Q: What does r2SCAN give for H impurity at the coincidence-matched Cu(111)/Ta(110) (bcc) heterointerface (A = 0.78 nm² per solute, coincidence lattice of 14:10 surface meshes, azimuthal rotation 10.2°, Ta strained by 3.1% and -2.7%) (remark: not checked against measurements; an idealized interface, with no sites tried inside the Ta)?
A: The segregation energy from interstitial solution in bulk copper to the energetically most favourable site (negative if bound) is -0.78 eV.